DFT results

LAK on r2SCAN geometries predicts that an In atom (bonded to 5 O; to 6 O without the defect; 2.66 Å from the defect) at an O vacancy (charge +2; the missing O was bonded to 2 In and 2 Zn; nearest metals In at 2.2 Å, Zn at 2.5 Å, Zn at 2.5 Å, In at 2.7 Å and In at 3.2 Å) in a-InZnO (In:Zn = 1:3) (remark: such values missed their lab check, which had only other elements; a learned potential made the glass) has a quadrupole coupling C_Q of ¹¹⁵In of -225 MHz.
LAK on r2SCAN geometries gives an In atom (bonded to 5 O at 2.08 to 2.37 Å) in a-InGaZnO (In:Ga:Zn = 5:1:3) (defect-free, quenched sample 4) (remark: such values missed their lab check, which had only other elements; a learned potential made the glass) a quadrupole coupling C_Q of ¹¹⁵In of 155 MHz.
LAK on r2SCAN geometries predicts that an In atom (bonded to 5 O; 3.46 Å from the defect) at interstitial H (charge -1; as H on metal; nearest metals Zn at 1.6 Å, Ga at 2.2 Å, Zn at 2.7 Å, Ga at 2.9 Å and In at 3.0 Å) in a-InGaZnO (In:Ga:Zn = 1:3:2) (remark: such values missed their lab check, which had only other elements; a learned potential made the glass; usually not the lowest form at this charge) has a quadrupole coupling C_Q of ¹¹⁵In of -291 MHz.
LAK on r2SCAN geometries gives an In atom (bonded to 5 O; 3.52 Å from the defect) at an O vacancy holding one H (charge +1; as H on metal; the missing O was bonded to 2 In and 1 Ga; nearest metals Ga at 1.9 Å, In at 2.1 Å, In at 2.7 Å, In at 3.5 Å and In at 3.6 Å) in amorphous InGaZnO4 (remark: such values missed their lab check, which had only other elements; a learned potential made the glass) a quadrupole coupling C_Q of ¹¹⁵In of 137 MHz.
HSE06 on r2SCAN geometries predicts that an In atom (bonded to 6 O at 2.10 to 2.37 Å) in a-InGaZnO (In:Ga:Zn = 5:1:6) (defect-free, quenched sample 1) (remark: such values missed their lab check, which had only other elements; a learned potential made the glass) has a quadrupole coupling C_Q of ¹¹⁵In of -161 MHz.
r2SCAN meta-GGA gives an In atom (bonded to 6 O; 3.25 Å from the defect) at an O vacancy (charge +2; the missing O was bonded to 3 In; nearest metals In at 2.2 Å, In at 2.2 Å, In at 2.8 Å, In at 3.3 Å and In at 3.6 Å) in a-InZnO (In:Zn = 2:1) (remark: such values missed their lab check, which had only other elements; a learned potential made the glass; includes a lasting rearrangement of the glass) a quadrupole coupling C_Q of ¹¹⁵In of -229 MHz and a field-gradient asymmetry η of 0.18.
HSE06 on r2SCAN geometries gives an In atom (bonded to 6 O; 3.98 Å from the defect) at an O vacancy holding two H (charge +2; as one H on metal and a hydroxyl; the missing O was bonded to 1 In and 3 Zn; nearest metals Zn at 2.0 Å, Zn at 2.0 Å, In at 2.1 Å, Zn at 2.4 Å and Zn at 3.6 Å) in a-InGaZnO (In:Ga:Zn = 1:1:2) (remark: such values missed their lab check, which had only other elements; a learned potential made the glass) a quadrupole coupling C_Q of ¹¹⁵In of -117 MHz.
LAK on r2SCAN geometries predicts that an In atom (bonded to 5 O; to 6 O without the defect; 2.82 Å from the defect) at interstitial H (charge +1; as a hydroxyl; nearest metals Zn at 2.5 Å, In at 2.7 Å, In at 2.8 Å, In at 3.2 Å and In at 3.2 Å) in a-InGaZnO (In:Ga:Zn = 2:1:1) (remark: such values missed their lab check, which had only other elements; a learned potential made the glass; the sign means little, as η is near 1) has a quadrupole coupling C_Q of ¹¹⁵In of 254 MHz.
HSE06 on r2SCAN geometries gives an In atom (bonded to 6 O; 3.07 Å from the defect) at interstitial H (charge -1; as H on metal; nearest metals Zn at 1.6 Å, Zn at 1.9 Å, Zn at 2.8 Å, Zn at 3.0 Å and In at 3.1 Å) in a-InGaZnO (In:Ga:Zn = 2:1:3) (remark: such values missed their lab check, which had only other elements; a learned potential made the glass; the structure isn't a minimum in HSE06; usually not the lowest form at this charge) a quadrupole coupling C_Q of ¹¹⁵In of -253 MHz.
HSE06 on r2SCAN geometries predicts that an In atom (neighbours O at 2.03, 2.08, 2.20 and 2.36 Å; H at 1.86 Å; nearest metal In at 3.09 Å; 1.86 Å from the defect) at an O vacancy holding two H (charge +2; as one H on metal and a hydroxyl; the missing O was bonded to 2 In and 2 Zn; nearest metals In at 2.0 Å, Zn at 2.2 Å, In at 2.4 Å, Zn at 2.7 Å and Zn at 3.1 Å) in a-InGaZnO (In:Ga:Zn = 3:1:1) (remark: such values missed their lab check, which had only other elements; a learned potential made the glass) has a quadrupole coupling C_Q of ¹¹⁵In of 332 MHz and a field-gradient asymmetry η of 0.86.
LAK on r2SCAN geometries gives an In atom (bonded to 6 O; 3.75 Å from the defect) at an O vacancy (charge +2; the missing O was bonded to 1 In, 2 Ga and 1 Zn; nearest metals In at 2.2 Å, Ga at 2.2 Å, Ga at 2.4 Å, Zn at 3.1 Å and Ga at 3.2 Å) in a-InGaZnO (In:Ga:Zn = 4:2:3) (remark: such values missed their lab check, which had only other elements; a learned potential made the glass; the structure isn't a minimum in HSE06) a quadrupole coupling C_Q of ¹¹⁵In of 157 MHz.
LAK on r2SCAN geometries gives an In atom (bonded to 5 O at 2.06 to 2.37 Å) in a-InGaZnO (In:Ga:Zn = 3:1:2) (defect-free, quenched sample 5) (remark: such values missed their lab check, which had only other elements; a learned potential made the glass) a quadrupole coupling C_Q of ¹¹⁵In of -169 MHz.
LAK on r2SCAN geometries predicts that an In atom (bonded to 5 O; 2.44 Å from the defect) at interstitial H (charge -1; as a hydroxyl; nearest metals Ga at 2.3 Å, In at 2.4 Å, In at 2.4 Å, Zn at 2.5 Å and Ga at 2.5 Å) in a-InGaZnO (In:Ga:Zn = 2:2:1) (remark: such values missed their lab check, which had only other elements; a learned potential made the glass; it may ionize in a larger cell; metals trap two of the electrons, and in HSE06 such forms are almost never as stable as charge +1; the sign means little, as η is near 1) has a quadrupole coupling C_Q of ¹¹⁵In of 152 MHz.
r2SCAN meta-GGA gives an In atom (bonded to 6 O; 3.93 Å from the defect) at interstitial H (charge -1; as H on metal; nearest metals Ga at 1.6 Å, Ga at 2.4 Å, Ga at 2.7 Å, Ga at 2.8 Å and Zn at 3.4 Å) in a-InGaZnO (In:Ga:Zn = 1:2:1) (remark: such values missed their lab check, which had only other elements; a learned potential made the glass; usually not the lowest form at this charge) a quadrupole coupling C_Q of ¹¹⁵In of 134 MHz and a field-gradient asymmetry η of 0.83.
r2SCAN meta-GGA predicts that an In atom (bonded to 6 O; 3.96 Å from the defect) at an O vacancy (charge +2; the missing O was bonded to 4 In; nearest metals In at 2.2 Å, In at 2.5 Å, In at 2.9 Å, In at 3.0 Å and In at 3.6 Å) in amorphous In2O3 (remark: such values missed their lab check, which had only other elements; a learned potential made the glass) has a quadrupole coupling C_Q of ¹¹⁵In of -186 MHz and a field-gradient asymmetry η of 0.30.
HSE06 on r2SCAN geometries gives an In atom (bonded to 6 O; 3.55 Å from the defect) at an O vacancy (charge +2; the missing O was bonded to 1 In and 2 Ga; nearest metals Ga at 2.1 Å, In at 2.3 Å, Ga at 2.8 Å, In at 3.4 Å and Ga at 3.4 Å) in amorphous In-Ga oxide (In:Ga = 3:1) (remark: such values missed their lab check, which had only other elements; a learned potential made the glass; includes a lasting rearrangement of the glass) a quadrupole coupling C_Q of ¹¹⁵In of 208 MHz.
HSE06 on r2SCAN geometries predicts that an In atom (bonded to 6 O; 3.76 Å from the defect) at an O vacancy holding one H (charge -1; as H on metal; the missing O was bonded to 3 In and 1 Zn; nearest metals In at 1.7 Å, In at 2.3 Å, In at 2.5 Å, In at 2.5 Å and Zn at 3.5 Å) in a-InZnO (In:Zn = 1:1) (remark: such values missed their lab check, which had only other elements; a learned potential made the glass; it may ionize in a larger cell; metals trap two of the electrons, and in HSE06 such forms are almost never as stable as charge +1) has a quadrupole coupling C_Q of ¹¹⁵In of 248 MHz.
LAK on r2SCAN geometries predicts that an In atom (bonded to 5 O; 3.70 Å from the defect) at interstitial H (charge +1; as a hydroxyl; nearest metals Ga at 2.4 Å, In at 2.6 Å, In at 2.6 Å, In at 2.9 Å and Ga at 3.2 Å) in a-InGaZnO (In:Ga:Zn = 4:1:1) (remark: such values missed their lab check, which had only other elements; a learned potential made the glass) has a quadrupole coupling C_Q of ¹¹⁵In of 263 MHz.
r2SCAN meta-GGA gives an In atom (neighbours O at 2.19, 2.20, 2.24, 2.24 and 2.24 Å; H at 1.85 Å; nearest metal In at 3.28 Å; 1.85 Å from the defect) at interstitial H (charge -1; as H on metal; nearest metals In at 1.9 Å, In at 2.3 Å, In at 2.9 Å, Ga at 3.1 Å and Ga at 3.4 Å) in a-InGaZnO (In:Ga:Zn = 10:1:1) (remark: such values missed their lab check, which had only other elements; a learned potential made the glass; usually not the lowest form at this charge) a quadrupole coupling C_Q of ¹¹⁵In of 233 MHz and a field-gradient asymmetry η of 0.79.
LAK on r2SCAN geometries gives an In atom (bonded to 6 O; 3.47 Å from the defect) at interstitial H (charge +1; as a hydroxyl; nearest metals Ga at 2.5 Å, Ga at 2.6 Å, Ga at 2.6 Å, In at 2.8 Å and In at 2.9 Å) in a-InGaO (In:Ga = 2:1) (remark: such values missed their lab check, which had only other elements; a learned potential made the glass) a quadrupole coupling C_Q of ¹¹⁵In of 228 MHz.
r2SCAN meta-GGA predicts that an In atom (bonded to 5 O; 3.72 Å from the defect) at an O vacancy holding two H (charge 0; as two H on metals; the missing O was bonded to 2 In, 1 Ga and 1 Zn; nearest metals Zn at 1.9 Å, Ga at 2.1 Å, In at 2.5 Å, In at 3.1 Å and In at 3.6 Å) in a-InGaZnO (In:Ga:Zn = 3:2:1) (remark: such values missed their lab check, which had only other elements; a learned potential made the glass; the sign means little, as η is near 1) has a quadrupole coupling C_Q of ¹¹⁵In of 244 MHz and a field-gradient asymmetry η of 0.95.
r2SCAN with semicore states predicts that an In atom (bonded to 5 O at 2.06 to 2.31 Å) in a-InGaO (In:Ga = 1:2) (defect-free, quenched sample 2) (remark: such values missed their lab check, which had only other elements; a learned potential made the glass) has a quadrupole coupling C_Q of ¹¹⁵In of 345 MHz.